Relaxed structures from a DFT study of Ge on Al's site at the Al core of the 30° Shockley partial in AlSb (F-43m)

They can include metastable forms and reference structures, such as a clean host or a free molecule. Learned potentials proposed many of the starting structures, and made any amorphous part.

The defect in the dipole's cell (Al287GeSb288, charge -1), relaxed in r2SCAN:
576
Lattice="23.3494 -21.4254 1.0394 22.1577 21.4254 -0.9375 0 0 17.4789" pbc="T T T"
Sb 13.612 10.243 -0.404
Al 16.151 11.13 -0.268
Al 31.3 11.158 -0.322
Sb 18.728 6.681 -0.218
Sb 26.31 6.676 -0.179
Al 21.255 7.564 -0.179
Al 28.822 7.57 -0.233
Sb 21.232 10.24 -0.19
Sb 28.795 10.238 -0.236
Al 23.757 11.131 -0.182
Sb 16.18 13.817 -0.238
Al 18.721 14.697 -0.155
Al 26.287 14.705 -0.17
Al 26.379 4.006 -0.119
Sb 23.765 13.806 -0.14
Sb 18.784 17.375 -0.06
Sb 26.323 17.378 -0.083
Al 16.519 0.435 0.029
Al 24.009 0.437 0.032
Al 21.325 18.282 -0.03
Sb 14.047 -0.472 0.059
Al 14.111 -3.146 0.274
Al 29.274 -3.116 0.252
Sb 31.914 -7.56 0.419
Sb 34.473 -3.91 0.422
Al 11.688 -6.812 0.503
Al 34.446 -6.622 0.522
Sb 11.674 -4.186 0.507
Sb 9.145 -7.617 0.655
Al 6.679 -3.125 0.799
Al 37.033 -3.068 0.917
Sb 6.761 -0.441 1.012
Al 4.294 0.465 1.061
Sb 44.85 -0.461 1.175
Al 42.36 0.452 1.236
Sb 4.613 3.134 1.331
Sb 37.187 -0.41 1.39
Al 7.191 3.989 1.416
Sb 7.242 6.678 1.502
Al 37.578 4.094 1.633
Sb 37.626 6.748 1.665
Al 9.795 7.537 1.691
Sb 12.43 3.054 1.815
Sb 35.077 3.254 1.824
Al 32.593 7.613 1.8
Sb 32.576 10.272 1.829
Al 12.343 11.165 1.756
Al 14.953 3.986 1.94
Sb 14.908 6.671 1.86
Sb 30.096 6.685 1.939
Sb 17.428 10.246 1.93
Al 30.151 4.014 2.012
Sb 22.527 6.674 2.014
Al 17.44 7.564 1.952
Al 25.046 7.564 2.008
Sb 25.016 10.235 1.999
Al 19.961 11.13 1.991
Al 27.534 11.126 1.958
Sb 19.979 13.809 2.032
Sb 27.53 13.793 1.998
Sb 32.748 -0.453 2.122
Sb 20.077 3.114 2.058
Sb 27.652 3.11 2.066
Al 22.594 4.001 2.075
Al 22.509 14.702 2.053
Sb 22.56 17.378 2.147
Al 25.089 18.288 2.124
Sb 10.369 -0.656 2.178
Sb 25.315 -0.457 2.21
Al 12.755 0.406 2.222
Al 20.245 0.444 2.22
Al 27.823 0.44 2.171
Sb 17.749 -0.453 2.25
Sb 20.393 -18.296 2.403
Al 22.919 -17.39 2.367
Sb 22.993 -14.714 2.445
Al 22.995 -6.686 2.445
Sb 22.934 -4.013 2.368
Al 17.872 -3.124 2.386
Al 25.453 -3.128 2.375
Al 17.98 -13.797 2.51
Al 25.524 -13.824 2.457
Sb 17.982 -11.13 2.532
Sb 25.549 -11.145 2.483
Al 28.083 -10.264 2.533
Al 20.5 -10.244 2.483
Sb 20.476 -7.573 2.461
Sb 28.075 -7.584 2.499
Al 15.424 -6.699 2.534
Sb 15.373 -4.029 2.464
Sb 30.565 -4.013 2.478
Al 33.088 -3.081 2.532
Al 30.606 -6.693 2.579
Al 35.055 0.719 2.637
Sb 33.167 -11.185 2.683
Al 12.944 -10.29 2.665
Sb 12.932 -7.637 2.691
Sb 35.716 -7.558 2.739
Al 10.404 -3.233 2.671
Al 7.885 -6.738 2.86
Sb 7.895 -4.084 2.94
Al 38.265 -6.705 2.98
Sb 38.325 -4.024 3.077
Al 40.888 -3.145 3.177
Sb 3.053 -0.454 3.236
Al 8.183 0.419 3.178
Al 0.566 0.457 3.299
Sb 41.137 -0.475 3.413
Al 38.65 0.403 3.526
Sb 8.491 3.078 3.599
Sb 38.801 3.102 3.76
Al 11.073 3.902 3.933
Sb 11.073 6.612 3.906
Al 36.369 7.625 3.866
Al 33.864 4.188 4.014
Sb 33.833 6.823 3.999
Al 13.606 7.545 4.02
Sb 13.612 10.246 3.966
Al 31.317 11.141 4.04
Al 28.833 7.576 4.13
Sb 28.802 10.244 4.13
Al 16.15 11.134 4.106
Sb 16.174 13.82 4.14
Sb 16.261 3.105 4.163
Sb 31.425 3.111 4.177
Al 18.785 4 4.223
Al 26.383 4.002 4.246
Sb 18.725 6.678 4.152
Sb 26.321 6.675 4.187
Al 21.252 7.563 4.191
Sb 21.232 10.239 4.177
Al 23.757 11.132 4.187
Sb 23.768 13.807 4.227
Al 18.716 14.699 4.222
Al 26.291 14.705 4.198
Al 31.515 0.417 4.327
Sb 23.875 3.11 4.269
Sb 18.773 17.377 4.325
Sb 26.335 17.38 4.283
Al 21.313 18.282 4.349
Sb 21.54 -0.451 4.404
Sb 29.023 -0.461 4.404
Al 16.451 0.435 4.412
Al 24.043 0.439 4.387
Sb 24.16 -18.291 4.544
Al 21.657 -3.122 4.541
Sb 13.956 -0.474 4.468
Al 19.146 -17.394 4.605
Al 26.706 -17.393 4.56
Sb 26.783 -14.713 4.644
Al 21.738 -13.821 4.638
Sb 24.262 -7.58 4.639
Al 19.21 -6.685 4.646
Sb 19.149 -4.015 4.572
Sb 26.732 -4.024 4.583
Al 14.101 -3.143 4.647
Al 29.254 -3.124 4.626
Sb 19.218 -14.717 4.677
Al 29.328 -13.836 4.716
Sb 21.755 -11.144 4.665
Sb 29.361 -11.148 4.73
Al 24.28 -10.256 4.664
Al 16.723 -10.244 4.727
Sb 16.699 -7.578 4.709
Al 26.79 -6.699 4.669
Sb 14.216 -11.15 4.829
Al 31.902 -10.262 4.845
Sb 31.916 -7.563 4.787
Sb 34.481 -3.91 4.778
Al 11.659 -6.726 4.874
Al 34.449 -6.62 4.887
Sb 11.619 -4.064 4.881
Sb 9.146 -7.622 5.021
Al 6.703 -3.143 5.164
Al 35.107 0.72 5.248
Al 37.061 -3.102 5.263
Sb 6.859 -0.463 5.333
Al 4.37 0.454 5.407
Sb 44.813 -0.46 5.576
Sb 37.414 -0.475 5.732
Al 42.319 0.45 5.65
Sb 4.627 3.128 5.694
Al 7.199 3.99 5.773
Sb 7.246 6.678 5.865
Al 37.604 4.09 5.958
Sb 37.634 6.746 6.025
Sb 35.116 3.236 6.14
Al 9.798 7.535 6.06
Al 12.343 11.165 6.126
Sb 12.409 3.05 6.186
Sb 14.903 6.663 6.231
Al 32.583 7.635 6.213
Sb 32.572 10.288 6.223
Al 14.943 3.974 6.314
Al 30.144 4.018 6.339
Sb 30.09 6.69 6.31
Al 17.436 7.557 6.322
Sb 17.428 10.239 6.299
Al 27.535 11.125 6.326
Sb 20.081 3.115 6.425
Sb 27.645 3.111 6.437
Al 22.597 4.001 6.442
Sb 22.53 6.675 6.38
Al 25.048 7.563 6.371
Sb 25.017 10.234 6.366
Al 19.962 11.125 6.36
Sb 19.984 13.802 6.399
Sb 27.528 13.791 6.369
Al 22.513 14.7 6.421
Sb 32.953 -0.395 6.471
Sb 22.569 17.375 6.511
Al 25.097 18.288 6.488
Sb 17.768 -0.454 6.589
Sb 25.281 -0.461 6.603
Al 12.645 0.401 6.632
Al 20.261 0.445 6.57
Al 27.777 0.439 6.576
Al 22.911 -17.391 6.741
Sb 22.927 -4.016 6.742
Al 17.875 -3.125 6.747
Al 25.444 -3.131 6.748
Sb 20.382 -18.296 6.776
Sb 22.99 -14.714 6.816
Al 25.522 -13.82 6.829
Sb 20.473 -7.573 6.834
Al 22.991 -6.688 6.817
Sb 15.378 -4.031 6.827
Sb 30.587 -3.993 6.839
Al 17.985 -13.795 6.874
Sb 17.983 -11.129 6.903
Sb 25.551 -11.141 6.853
Al 28.086 -10.258 6.904
Al 20.5 -10.244 6.854
Sb 28.083 -7.576 6.868
Al 15.428 -6.699 6.898
Al 30.617 -6.679 6.944
Al 33.114 -3.046 6.882
Al 12.943 -10.285 7.021
Sb 12.933 -7.634 7.024
Sb 33.167 -11.188 7.054
Sb 35.711 -7.558 7.11
Al 10.395 -3.238 7.13
Al 7.884 -6.745 7.229
Sb 7.885 -4.09 7.325
Al 38.257 -6.701 7.362
Sb 38.303 -4.016 7.471
Al 40.865 -3.136 7.558
Sb 10.419 -0.647 7.563
Sb 3.09 -0.454 7.574
Al 8.048 0.444 7.581
Al 0.605 0.457 7.647
Sb 41.038 -0.457 7.832
Al 38.541 0.485 7.97
Sb 8.467 3.09 7.973
Sb 38.784 3.154 8.138
Al 36.37 7.616 8.227
Al 11.063 3.894 8.31
Al 33.861 4.057 8.348
Sb 11.068 6.606 8.279
Sb 13.612 10.242 8.334
Sb 33.86 6.726 8.362
Al 13.602 7.542 8.39
Al 31.3 11.159 8.415
Sb 16.27 3.104 8.531
Sb 31.386 3.14 8.536
Sb 18.729 6.68 8.521
Al 28.822 7.571 8.5
Sb 21.233 10.24 8.548
Sb 28.795 10.239 8.501
Al 16.152 11.126 8.474
Sb 16.182 13.811 8.505
Al 31.607 0.482 8.609
Sb 23.87 3.109 8.64
Al 18.789 4.004 8.59
Al 26.378 4.006 8.614
Sb 26.311 6.677 8.559
Al 21.256 7.564 8.559
Al 23.758 11.13 8.556
Sb 23.766 13.805 8.598
Al 18.723 14.694 8.586
Al 26.288 14.704 8.568
Sb 29.105 -0.452 8.745
Sb 18.788 17.371 8.68
Sb 26.323 17.378 8.655
Al 21.328 18.28 8.712
Sb 14.047 -0.471 8.798
Sb 21.507 -0.453 8.783
Al 16.519 0.435 8.767
Al 24.008 0.438 8.768
Sb 24.171 -18.29 8.908
Al 26.715 -17.393 8.923
Sb 19.139 -4.015 8.944
Al 21.648 -3.124 8.913
Al 19.149 -17.388 8.981
Sb 19.217 -14.711 9.047
Sb 26.786 -14.714 9.009
Al 21.739 -13.818 9.009
Sb 21.758 -11.142 9.035
Al 24.283 -10.253 9.035
Sb 24.268 -7.577 9.008
Al 19.201 -6.686 9.017
Al 26.795 -6.693 9.036
Sb 26.741 -4.016 8.95
Al 14.111 -3.146 9.013
Al 29.266 -3.121 8.985
Al 29.333 -13.842 9.084
Sb 29.362 -11.153 9.099
Al 16.715 -10.249 9.096
Sb 16.689 -7.581 9.082
Sb 34.459 -3.914 9.149
Sb 14.203 -11.149 9.197
Al 31.901 -10.264 9.213
Sb 31.911 -7.564 9.156
Al 11.688 -6.811 9.242
Sb 11.674 -4.185 9.246
Al 34.443 -6.624 9.259
Sb 9.145 -7.616 9.394
Al 6.68 -3.125 9.537
Al 37.017 -3.082 9.654
Sb 6.762 -0.442 9.75
Al 4.296 0.464 9.8
Sb 44.862 -0.464 9.925
Al 42.376 0.451 9.984
Sb 37.19 -0.414 10.136
Sb 4.614 3.133 10.07
Al 7.191 3.988 10.156
Sb 7.242 6.678 10.242
Al 37.596 4.094 10.358
Sb 37.626 6.749 10.399
Al 9.795 7.536 10.431
Al 32.584 7.631 10.543
Al 12.345 11.161 10.494
Sb 12.43 3.053 10.554
Sb 35.08 3.28 10.57
Sb 14.909 6.671 10.599
Sb 32.572 10.285 10.575
Al 14.953 3.985 10.68
Al 30.14 4.023 10.733
Sb 30.091 6.693 10.678
Al 17.441 7.561 10.692
Al 25.045 7.564 10.744
Sb 17.43 10.243 10.671
Sb 25.016 10.235 10.737
Al 19.963 11.128 10.731
Al 27.534 11.127 10.696
Sb 27.53 13.794 10.737
Sb 20.076 3.114 10.796
Sb 27.644 3.113 10.804
Al 22.593 4.001 10.813
Sb 22.527 6.675 10.752
Sb 19.982 13.806 10.772
Al 22.512 14.7 10.793
Sb 10.369 -0.655 10.909
Sb 32.73 -0.463 10.872
Al 27.805 0.442 10.91
Sb 22.564 17.375 10.887
Al 25.093 18.286 10.864
Sb 17.748 -0.452 10.989
Sb 25.302 -0.458 10.953
Al 12.754 0.405 10.96
Al 20.244 0.444 10.958
Sb 20.401 -18.296 11.138
Al 22.925 -17.39 11.105
Sb 22.932 -4.014 11.108
Al 17.871 -3.124 11.125
Al 25.45 -3.128 11.115
Sb 22.994 -14.713 11.185
Al 17.983 -13.798 11.246
Al 25.526 -13.824 11.197
Sb 25.549 -11.145 11.223
Al 20.5 -10.245 11.222
Sb 20.475 -7.573 11.201
Sb 28.074 -7.584 11.238
Al 22.994 -6.687 11.185
Sb 15.373 -4.028 11.204
Sb 30.56 -4.015 11.214
Sb 17.982 -11.131 11.271
Al 28.084 -10.264 11.272
Al 15.424 -6.697 11.273
Al 30.606 -6.696 11.316
Al 33.086 -3.097 11.267
Al 35.03 0.731 11.286
Sb 33.167 -11.186 11.423
Al 12.943 -10.286 11.405
Sb 12.931 -7.634 11.431
Al 10.405 -3.23 11.41
Sb 35.718 -7.563 11.474
Al 7.885 -6.737 11.598
Al 38.265 -6.708 11.72
Sb 7.895 -4.083 11.679
Sb 38.324 -4.021 11.814
Al 40.891 -3.154 11.915
Al 8.185 0.419 11.916
Sb 3.062 -0.456 11.978
Al 0.577 0.457 12.043
Sb 41.137 -0.482 12.159
Al 38.659 0.417 12.254
Sb 8.492 3.078 12.339
Sb 38.821 3.108 12.486
Sb 11.073 6.612 12.646
Al 36.373 7.624 12.601
Al 11.073 3.901 12.672
Al 33.834 4.206 12.733
Sb 33.83 6.837 12.741
Sb 13.613 10.244 12.705
Al 13.607 7.544 12.76
Al 16.151 11.132 12.845
Al 31.312 11.149 12.784
Sb 16.261 3.105 12.903
Sb 31.403 3.129 12.911
Sb 18.725 6.676 12.892
Sb 26.317 6.678 12.927
Al 21.252 7.562 12.93
Al 28.827 7.58 12.869
Sb 21.233 10.238 12.918
Sb 28.799 10.247 12.871
Al 23.757 11.131 12.926
Sb 16.177 13.819 12.878
Al 26.293 14.705 12.938
Al 31.478 0.443 13.04
Sb 23.871 3.11 13.008
Al 18.785 3.999 12.963
Al 26.376 4.005 12.984
Sb 23.77 13.806 12.967
Al 18.719 14.695 12.961
Sb 26.337 17.379 13.023
Sb 21.533 -0.452 13.145
Sb 29.004 -0.463 13.145
Al 24.034 0.44 13.128
Sb 18.777 17.373 13.064
Al 21.318 18.281 13.087
Sb 13.955 -0.473 13.208
Al 16.45 0.435 13.152
Sb 24.164 -18.29 13.285
Al 19.168 -17.39 13.342
Al 26.709 -17.392 13.3
Sb 19.148 -4.016 13.312
Sb 26.733 -4.023 13.324
Al 21.655 -3.123 13.282
Sb 19.22 -14.715 13.415
Sb 26.784 -14.712 13.384
Al 21.742 -13.819 13.378
Sb 21.756 -11.143 13.405
Al 24.282 -10.255 13.404
Sb 16.698 -7.579 13.449
Sb 24.264 -7.579 13.379
Al 19.209 -6.686 13.385
Al 26.792 -6.698 13.409
Al 14.101 -3.142 13.387
Al 29.255 -3.124 13.364
Al 29.33 -13.836 13.456
Sb 29.362 -11.147 13.47
Al 16.723 -10.245 13.465
Sb 31.916 -7.563 13.526
Sb 34.479 -3.926 13.509
Sb 14.216 -11.151 13.568
Al 31.903 -10.264 13.585
Al 11.657 -6.723 13.615
Al 34.453 -6.638 13.627
Sb 11.618 -4.061 13.621
Sb 9.144 -7.616 13.763
Al 6.704 -3.143 13.904
Ge 35.082 0.739 13.905
Al 37.044 -3.112 13.993
Sb 6.864 -0.463 14.074
Al 4.376 0.455 14.149
Sb 44.815 -0.461 14.314
Al 42.322 0.453 14.39
Sb 4.628 3.129 14.434
Sb 37.378 -0.448 14.461
Al 7.2 3.991 14.513
Sb 7.247 6.679 14.605
Al 37.637 4.075 14.689
Sb 35.119 3.239 14.841
Sb 37.625 6.734 14.762
Al 9.799 7.535 14.799
Sb 12.409 3.05 14.925
Al 12.345 11.163 14.866
Sb 14.903 6.662 14.971
Al 32.577 7.639 14.956
Sb 17.429 10.239 15.039
Sb 32.571 10.292 14.963
Al 14.943 3.974 15.054
Al 30.13 4.026 15.083
Sb 22.529 6.675 15.121
Sb 30.085 6.696 15.05
Al 17.437 7.557 15.062
Al 25.047 7.564 15.113
Sb 25.016 10.235 15.107
Al 19.963 11.124 15.1
Al 27.534 11.125 15.068
Sb 19.985 13.801 15.14
Sb 27.527 13.792 15.11
Sb 32.947 -0.388 15.154
Sb 20.08 3.115 15.166
Sb 27.637 3.114 15.176
Al 22.597 4.001 15.184
Al 22.514 14.699 15.161
Al 25.097 18.288 15.228
Sb 17.766 -0.455 15.329
Sb 25.275 -0.461 15.342
Al 20.258 0.445 15.312
Al 27.766 0.443 15.32
Sb 22.57 17.374 15.251
Al 12.643 0.401 15.373
Sb 20.388 -18.294 15.518
Al 22.918 -17.388 15.481
Sb 22.927 -4.017 15.481
Al 17.874 -3.126 15.487
Al 25.444 -3.131 15.489
Sb 22.993 -14.711 15.556
Al 17.982 -13.804 15.613
Al 25.525 -13.816 15.568
Sb 17.98 -11.135 15.642
Sb 25.555 -11.136 15.592
Al 28.091 -10.251 15.643
Al 20.498 -10.248 15.594
Sb 20.472 -7.576 15.573
Sb 28.092 -7.565 15.607
Al 15.428 -6.7 15.638
Al 22.99 -6.69 15.557
Sb 15.377 -4.032 15.567
Sb 30.603 -3.97 15.58
Al 33.152 -3.059 15.628
Al 30.629 -6.666 15.685
Sb 33.168 -11.187 15.794
Al 12.943 -10.286 15.761
Sb 12.933 -7.634 15.763
Sb 35.714 -7.56 15.852
Al 10.395 -3.236 15.871
Al 7.883 -6.742 15.971
Al 38.258 -6.695 16.094
Sb 7.885 -4.088 16.066
Sb 38.302 -4.004 16.203
Al 40.867 -3.135 16.292
Sb 10.421 -0.646 16.315
Sb 3.091 -0.454 16.313
Al 8.05 0.443 16.322
Al 0.607 0.457 16.385
Sb 41.013 -0.453 16.551
Al 38.518 0.503 16.735
Sb 8.467 3.09 16.713
Sb 38.784 3.165 16.89
Al 11.063 3.894 17.05
Sb 11.068 6.607 17.019
Al 36.372 7.61 16.971
Al 33.86 4.031 17.108
Sb 33.866 6.705 17.082
Al 13.602 7.543 17.13
Sb 16.27 3.104 17.271
Sb 31.379 3.144 17.272
Al 18.789 4.004 17.331
Al 31.627 0.494 17.367
Sb 23.871 3.109 17.381
Sb 21.507 -0.453 17.523
Sb 29.12 -0.449 17.468
Sb 24.172 -18.29 17.65
Al 19.153 -17.384 17.721
Al 26.716 -17.392 17.663
Sb 26.787 -14.712 17.749
Al 21.739 -13.817 17.749
Sb 24.27 -7.575 17.747
Sb 19.138 -4.016 17.683
Sb 26.747 -4.012 17.689
Al 21.648 -3.124 17.653
Sb 19.215 -14.709 17.788
Al 29.334 -13.84 17.823
Sb 29.363 -11.151 17.839
Sb 21.759 -11.141 17.774
Al 16.714 -10.252 17.836
Al 24.284 -10.252 17.774
Sb 16.688 -7.584 17.82
Al 19.2 -6.688 17.756
Al 26.799 -6.69 17.776
Sb 14.202 -11.154 17.935
Al 31.902 -10.261 17.953
